Calculated properties

[PBEsol] tetragonal PbTiO3 (P4mm), F substituting for O (next to 2 Ti), 1 in 18 (remark: doubtful): cell spin magnetic moment = 0.333 Bohr magnetons, largest local spin magnetic moment μ_spin = 0.069 Bohr magnetons
[PBE] ilmenite-type lithium niobate (R3̄, No. 148), neutral Nbᵢ, 40-atom cell: cell spin magnetic moment = 1 Bohr magnetons, largest local spin magnetic moment μ_spin = 0.211 Bohr magnetons
[HSEsol] SnSSe (P3m1, No. 156), Sb_Se, under -1.2% of biaxial strain in the (0001) plane, 1 in 9 (remark: doubtful): cell spin magnetic moment = 1 Bohr magnetons
[r²SCAN] Ti₂HfSi₃C₆ (P31m, No. 157), neutral V_Ti, 36-atom cell: cell spin magnetic moment = 2.003 Bohr magnetons, largest local spin magnetic moment μ_spin = 0.301 Bohr magnetons
[rev-vdW-DF2] SiH (P3̄m1, No. 164), Sb_Si, 1 in 18 (remark: doubtful): cell spin magnetic moment = 0.213 Bohr magnetons, largest local spin magnetic moment μ_spin = 0.009 Bohr magnetons
[r²SCAN] ZnCd₂Cl₆ (P3̄m1, No. 164), Ga_Cd, 25% Ga: cell spin magnetic moment = 0.999 Bohr magnetons, largest local spin magnetic moment μ_spin = 0.371 Bohr magnetons
[PBEsol] gallium nitride (GaN), neutral V_Ga, 36-atom cell (remark: doubtful): cell spin magnetic moment = 2.988 Bohr magnetons
[PBEsol0] antiperovskite Y3TlC (Pm-3m), Ge substituting for Tl, 1 in 8: cell spin magnetic moment = 3 Bohr magnetons, largest local spin magnetic moment μ_spin = 0.099 Bohr magnetons
[PBEsol] Mn₂Na₁₄O₉ (P3̄, No. 147), neutral V_Na (site 1 of 3), 25-atom cell: cell spin magnetic moment = 9 Bohr magnetons, largest local spin magnetic moment μ_spin = 4.087 Bohr magnetons
[PBE] α-LiSiNO, neutral Li_Si, 32-atom cell: cell spin magnetic moment = 3 Bohr magnetons, largest local spin magnetic moment μ_spin = 0.514 Bohr magnetons
[PBE] Al₄P₃As (R3m, No. 160), Te_P (site 2 of 3), 1 in 12 (remark: doubtful: the moment doesn't fit the electron count, so bands are partly filled on this k-mesh): cell spin magnetic moment = 0.629 Bohr magnetons, largest local spin magnetic moment μ_spin = 0.010 Bohr magnetons
[LDA] chromium(III) oxychloride (CrOCl), neutral V_Cr in a sheet, 24-atom cell: cell spin magnetic moment = 18 Bohr magnetons, largest local spin magnetic moment μ_spin = 2.519 Bohr magnetons